Calculated properties

When the band of the antisymmetric Si-Cl stretch of Cl bonded to Si (2 modes per cell) at the reacting site after the step O-H* + Si(nPr)Cl3 → O-SiCl3* + C3H8 on α-cristobalite SiO₂(101) slab bearing 4.9 single silanols (≡Si-OH) per square nanometer of surface (1.6 nm² supercell) is calculated with rev-vdW-DF2 (remark: the product may have lower forms), the average length of the bonds undergoing the stretching vibration is 2.039 Å. We ran GGA-PBEsol on the band of the P-H stretch of PH2 bonded to Si (2 modes per cell) at the reacting site after the step PH3(g) → PH2* + H* (at two bonded surface atoms (bare Si and bare Si)) on Si(110) slab with H atoms on the remaining surface sites (1.3 nm² supercell) (remark: the product may have lower forms) and found that its average length of the bonds undergoing the stretching vibration is 1.437 Å.